At the DFT-r2SCAN level, monoclinic KNa2PO3S in Cm (-1.5% (001) biaxial strain) shows a longest O–neighbour distance in the first coordination sphere of 1.536 Å and a strain perpendicular to the (001) plane of 1.029 %.

According to SevenNet-0 (machine-learned potential), tetragonal In2SnTe in I-42d has a volume of 37.9 Å³ per atom.